bixbyite Y$_2$O$_3$, Cl-for-O substitution (ClO), μ$_{tot}$(q = +1) = 0 μB, μ$_{tot}$(q = 0) = 1 μB
functional: HSE06 hybrid DFT
remark: from an extrapolated curve; such barriers missed their lab check, and real ones can be far lower
ΔE$_b$ for electron capture, q = +1 (classical, from potential energy curves along the configuration coordinate): 0.04 eV
E$_b$ (Marcus), electron capture, q = +1: 0.05 eV

the reaction CH3F* → CH3* + F* on Pt(111)
functional: harmonic transition-state theory on RPBE//rev-vdW-DF2
remark: the reactant is unbound in this method, so this means little
log10(k$_f$/s⁻¹) at 200 °C: -9.0
log10(k$_f$/s⁻¹) at 300 °C: -5.3
log10(k$_f$/s⁻¹) at 400 °C: -2.7

amorphous Y2Si2O7, reaction Si-O + NH3 → Si-NH2 + H-O of one molecule with one Si-O bond, at one 1.64 Å bond picked as typical, with the attacked Si bonded to 4 O, and the leaving O to 2 Si and 1 Y at angles of 101° and 121° to the bond
functional: PBE0-D3(BJ) on r²SCAN+rVV10 geometries
remark: a learned potential made the glass
computed band gap E$_g$ at Γ of the pristine host (no molecule present): 6.71 eV
computed HOMO–LUMO gap of the reactant-complex cell at Γ: 6.72 eV
computed Γ–Γ gap of the periodic cell in the product configuration: 6.57 eV

a single Zr adatom on Ru(0001), with a full layer of H in fcc hollows
functional: rev-vdW-DF2
remark: the same calculation in r2SCAN+rVV10 missed its lab check on metal adatoms
adsorption energy relative to the free atom (negative = bound): -6.359 eV

α-quartz SiO$_2$ (space group P3$_2$21), Hf-Na pair ($\mathrm{Hf_{Si}}$–$\mathrm{Na_{i}}$), μ$_{tot}$(q = 0) = 1 μB, μ$_{tot}$(q = -1) = 0 μB
functional: DD-r²SCAN
remark: one charge is never the lowest (negative U)
ε(0/1-) − E$_v$: 7.95 eV
E$_c$ − ε(0/1-): 2.63 eV

single Ge adatom on monolayer MoTe$_2$
functional: transition-state theory on rev-vdW-DF2 with r²SCAN+rVV10's prefactor
remark: the same calculation in r2SCAN+rVV10 missed its lab check on barriers; functionals disagree on its spin
hopping rate per path in the easiest direction at 25 °C: 9.8e+09 s⁻¹

amorphous InGaZnO_x (In/Ga/Zn molar ratio 5/1/6), Ga atom (neighbours O at 1.82, 1.87 and 1.92 Å; H at 1.62 Å; nearest metal In at 2.96 Å; 1.62 Å from the defect) at an O vacancy holding one H (charge +1; as H on metal; the missing O was bonded to 3 In and 1 Ga; nearest metals Ga at 1.7 Å, In at 2.4 Å, In at 2.4 Å, In at 2.8 Å and Zn at 3.5 Å)
functional: HSE06 on r²SCAN geometries
remark: such values missed their lab check; a learned potential made the glass
⁷¹Ga QCC (C_Q): 18.9 MHz
quadrupolar asymmetry parameter η$_Q$: 0.80

BeTe (space group F-43m), in tension along [111], other stresses relaxed
functional: r2SCAN meta-GGA
true stress at 15% tensile strain: 9.55 GPa

HfAl$_2$O$_5$ (amorphous), reaction Hf-O + HCl → Hf-Cl + H-O of one molecule with one Hf-O bond, lowest-lying among such bonds considered
functional: r²SCAN on r²SCAN+rVV10 geometries
remark: the same calculation in r2SCAN+rVV10 missed its lab check on reaction energies; a learned potential made the glass; the search is unsure in glasses with a metal; the attacked bond doesn't fully break
overall reaction energy from the free gas molecule and guest-free glass to the product (negative if downhill): -0.36 eV

clean Co(0001), C atom (in C5H16NSi2; bonded to 3 H and Si; one of 5 alike) of reacted SiMe3(NHSiMe3) (split into C5H16NSi2 (on Co) and CH3 (on Co)), adsorbate coverage of 0.68 per nm²
functional: r²SCAN on r²SCAN+rVV10 geometries
remark: other products may be lower
C Bader charge (ground state): -0.72 e
Bader charge on core-ionised C, counting the hole's positive charge: -1.39 e
Bader electron gain ΔN of the adsorbate in response to core ionization (overestimates the transferred charge): 0.58
range of initial-state C 1s core-level shifts among like atoms (max − min): 0.17 eV

clean Ta(110), ordered monolayer of the thiol C11H24S (R-SH → RS* + ½ H2, R = undecyl), surface density 5.21 molecules per nm², 2 in each cell
functional: optB88-vdW on rev-vdW-DF2 geometries
remark: not checked against measurements
energy of reaction per attached molecule starting from the unfunctionalised substrate and the gas (negative if downhill): -3.73 eV

amorphous Ni5Al3, melt-quenched, begun with parallel moments
functional: DFT (PBEsol)
remark: a learned potential made the glass
mass-to-volume ratio m/V: 6.62 g/cm^3
volume change from the Cmmm crystal with as many atoms (uncertain by 0.5 points or more): 4 %

cleavage of the SiF$_2$-O Si-O bond in ring SiF$_2$O(SiH$_2$O) (strained-SiO$_2$ cluster model) by HF in the presence of H$_3$O⁺, in water, associative route in 1 M pre-associated etchant with 3 extra explicit solvent waters, an alternative to the lowest-lying route located
functional: ωB97M-V/C-PCM//B3LYP-D4
remark: this method missed its lab check; rough, as a constrained structure stands in for a saddle
largest free energy barrier at 25 °C measured from the reactants or any preceding minimum: 36.8 kJ/mol

diffusion of the Si vacancy along the coincidence interface of Si-terminated CoSi2(111) with Ru(0001), near-coincidence match 7:13, rotated through 5.2°, Ru layer strained in plane by 2% and 2%
functional: r2SCAN meta-GGA
remark: this method missed its lab check; an idealized interface
E$_{segr}$ vs the same defect in bulk CoSi$_2$ (<0 = bound): -0.49 eV

Ga-Zn-O in the amorphous phase (Ga:Zn at. ratio 1:2), O atom (bonded to 1 Ga and 2 Zn; 3.08 Å from the defect) at interstitial H (charge -1; as a hydroxyl; nearest metals Ga at 2.5 Å, Zn at 2.6 Å, Ga at 2.7 Å, Zn at 2.7 Å and Zn at 2.7 Å)
functional: r2SCAN meta-GGA
remark: not checked against measurements; a learned potential made the glass; metals trap two of the electrons, and in HSE06 such forms are almost never as stable as charge +1; without the cell's charged background, about 0.2 eV higher per unit of positive charge; with the core hole its sign may differ
initial-state contribution to the O 1s binding energy shift from the average over O atoms in the defect-free film: -0.45 eV
initial-state ΔBE(O 1s) vs. the same atom without the defect: 0.07 eV

clean Cu(111), C atom (bonded to 3 H and O; one of 3 alike) of intact adsorbed SiPh(OMe)3, adsorbate coverage of 0.67 per nm²
functional: PBEsol ΔSCF on r²SCAN+rVV10 geometries
remark: its lab check passed, but had no case like this
C 1s binding energy (referenced to the Fermi level, calibrated to one measured line): 286.46 eV